Formula; Space group; System; Theory; Remark; Result
FeCo2Pt; I-4m2; -; r2SCAN meta-GGA; -; volume 12.4 Å³ per atom
Ga2Al5N7; Imm2; -; vdW-DF; -; "theoretical widest gap near the Fermi level 3.469 eV; theoretical gap between filled and empty levels 3.469 eV"
ScAg8Zn4; C2/m; -; r2SCAN meta-GGA; -; "lattice constant a 10.57 Å; lattice constant b 9.232 Å; lattice constant c 5.140 Å"
Zr2InSn; P4/mmm; thallium substitutional on indium, 1/8 substitution; PET-OMat-S (machine-learned potential); -; substitution energy 0.52 eV
Hg2ZnSeTe2 (010) surface; Cm; 6.6 Å thick film; HSE06 hybrid DFT; -; theoretical smallest direct gap 1.792 eV
Ti3Te5; P-1; neutral titanium vacancy defect (site 4 of 4), 32-atom host supercell; HSE06 hybrid DFT; -; density of states within about 0.4 eV of the Fermi level 0.393 states/eV per atom
Li2VF6; P42/mnm; -; WC; -; largest spin moment on one atom 0.919 μB
Cd5ZnS4Se2; P1; bromine substitutional on sulfur (site 1 of 4), 1/8 substitution; HSE06 hybrid DFT; -; "theoretical widest gap near the Fermi level 1.731 eV; theoretical gap between filled and empty levels 0.000 eV"
BaSrCa2Sn2; Pmn21; -; PET-MAD-S 1.6 (machine-learned potential); -; formation energy -0.82 eV per atom
NiNbGe2; P4/nmm; neutral Ni interstitial, 32-atom cell; DFT (PBEsol); -; largest shift of a host atom 0.251 Å
Pt9CuSn2; P4/mmm; silver substitutional on platinum (site 4 of 4), 1/18 substitution; rev-vdW-DF2; -; density of states within about 0.4 eV of the Fermi level 0.698 states/eV per atom
Ca3Zn (010) surface; Pnma; 14.9 Å thick film; r2SCAN+rVV10; -; density of states within about 0.2 eV of the Fermi level 1.020 states/eV per atom
Nb4MoS10; R3m; neutral niobium vacancy defect (site 4 of 4), 45-atom host supercell; HSE06+D3(BJ); -; density of states within about 0.4 eV of the Fermi level 0.405 states/eV per atom
CoCuAl2 (110) surface; Fm-3m; 8.2 Å thick film; PBEsol+DMFT; -; "largest lasting moment of a d shell in the paramagnet 0.286 μB; largest instantaneous moment of a d shell 1.361 μB; mass enhancement of the quasiparticles 1.393"
Na2Cu2ZrS4; C2/m; (001) surface, 13.0 Å film; DFT (PBEsol); doubtful: the gap is so narrow that the bands may be crossed or inverted; theoretical smallest direct gap 0.038 eV
γ-Y2Si2O7; P21/c; Ga substituting for Si, 1 in 8; SCAN0; -; "theoretical widest gap near the Fermi level 4.145 eV; theoretical gap between filled and empty levels 3.373 eV; net spin moment of the cell 1 μB; largest spin moment on one atom 0.743 μB"